Within r2SCAN, SrSi₆N₈ [Imm2] is found to have a slope of Eg(T) at room temperature from lattice expansion alone of -0.03 meV/K, a band gap shift due to zero-point lattice expansion of -3 meV and a thermal expansion (TE) correction to the static-lattice bandgap at room temperature of -11 meV.

Within r2SCAN, NbBa₃NaO₆ [R-3c] is found to have a slope of Eg(T) at room temperature from lattice expansion alone of -0.06 meV/K, a band gap shift due to zero-point lattice expansion of -10 meV and a thermal expansion (TE) correction to the static-lattice bandgap at room temperature of -22 meV.

Ca₂NF [Fd-3m] was studied in r2SCAN, where its slope of Eg(T) at room temperature equals -1.10 meV/K, its zero-point renormalization of the band gap equals -491 meV, its total bandgap shift (zero-point + thermal) at room temperature equals -692 meV, its band gap shift ΔEg at room temperature relative to 0 K equals -201 meV and its mean ε∞ equals 4.00.

Within r2SCAN, ScAl3N4 [Cm] is found to have a slope of Eg(T) at room temperature from lattice expansion alone of -0.05 meV/K, a band gap shift due to zero-point lattice expansion of -45 meV and a thermal expansion (TE) correction to the static-lattice bandgap at room temperature of -50 meV.

Cd4SeS3 [Pmn21] was studied in r2SCAN, where its slope of Eg(T) at room temperature equals -0.40 meV/K, its zero-point renormalization of the band gap equals -90 meV, its total bandgap shift (zero-point + thermal) at room temperature equals -175 meV, its band gap shift ΔEg at room temperature relative to 0 K equals -85 meV and its mean ε∞ equals 5.60.

Within r2SCAN, majindeite (Mo₃Mg₂O₈) is found to have a slope of Eg(T) at room temperature of -0.67 meV/K, a zero-point renormalization of the band gap of -873 meV, a total bandgap shift (zero-point + thermal) at room temperature of -968 meV, a band gap shift ΔEg at room temperature relative to 0 K of -95 meV and a mean ε∞ of 5.50.

Within r2SCAN, GeSi3 [P-4m2] is found to have a phonon-induced slope of Eg(T) at room temperature without thermal expansion of -0.22 meV/K, an electron-phonon zero-point renormalization of the band gap (fixed lattice) of -53 meV and an electron-phonon renormalization of the band gap at room temperature (fixed lattice) of -93 meV.

Within r2SCAN, rock-salt MgS is found to have a slope of Eg(T) at room temperature from lattice expansion alone of -0.12 meV/K, a band gap shift due to zero-point lattice expansion of -22 meV and a thermal expansion (TE) correction to the static-lattice bandgap at room temperature of -45 meV.

SnBe₂SiP₄ [I-4] was studied in r2SCAN, where its slope of Eg(T) at room temperature from lattice expansion alone equals -0.03 meV/K, its band gap shift due to zero-point lattice expansion equals 3 meV and its thermal expansion (TE) correction to the static-lattice bandgap at room temperature equals -5 meV.

Within r2SCAN, ScY₃O₆ [R-3] is found to have a slope of Eg(T) at room temperature of -0.89 meV/K, a zero-point renormalization of the band gap of -563 meV, a total bandgap shift (zero-point + thermal) at room temperature of -703 meV, a band gap shift ΔEg at room temperature relative to 0 K of -140 meV and a mean ε∞ of 3.90.

Within r2SCAN, MnP4 [Cc] is found to have a slope of Eg(T) at room temperature from lattice expansion alone of -0.01 meV/K, a band gap shift due to zero-point lattice expansion of -3 meV and a thermal expansion (TE) correction to the static-lattice bandgap at room temperature of -4 meV.

Within r2SCAN, InAgS₂ [R-3m] is found to have a slope of Eg(T) at room temperature of 0.15 meV/K, a zero-point renormalization of the band gap of -40 meV, a total bandgap shift (zero-point + thermal) at room temperature of 1 meV, a band gap shift ΔEg at room temperature relative to 0 K of 41 meV and a mean ε∞ of 9.50.

half-Heusler BiNiY [F-43m] was studied in r2SCAN, where its slope of Eg(T) at room temperature equals -0.18 meV/K, its zero-point renormalization of the band gap equals -21 meV, its total bandgap shift (zero-point + thermal) at room temperature equals -60 meV, its band gap shift ΔEg at room temperature relative to 0 K equals -39 meV and its mean ε∞ equals 19.60.

Within r2SCAN, pirquitasite (SnZnAg₂S₄) [I-4] is found to have a phonon-induced slope of Eg(T) at room temperature without thermal expansion of -0.11 meV/K, an electron-phonon zero-point renormalization of the band gap (fixed lattice) of -67 meV and an electron-phonon renormalization of the band gap at room temperature (fixed lattice) of -73 meV.

WMg₃N₄ [Pmn2₁] was studied in r2SCAN, where its phonon-induced slope of Eg(T) at room temperature without thermal expansion equals -0.62 meV/K, its electron-phonon zero-point renormalization of the band gap (fixed lattice) equals -437 meV and its electron-phonon renormalization of the band gap at room temperature (fixed lattice) equals -545 meV.

AlSiP [R3m] was studied in r2SCAN, where its slope of Eg(T) at room temperature equals -0.31 meV/K, its zero-point renormalization of the band gap equals -87 meV, its total bandgap shift (zero-point + thermal) at room temperature equals -143 meV, its band gap shift ΔEg at room temperature relative to 0 K equals -56 meV and its mean ε∞ equals 9.00.